Calculated properties

r2SCAN+rVV10 gives an F atom (bonded to C, and to Mo of the surface) of intact adsorbed CH3F on clean Mo(110) surface (coverage 0.89 per nm²) a F-C bond distance of 1.42 Å, a F–Mo bond length to the surface of 2.37 Å and a height along the surface normal, measured from the adsorbate-free slab's topmost heavy atom of 2.4 Å.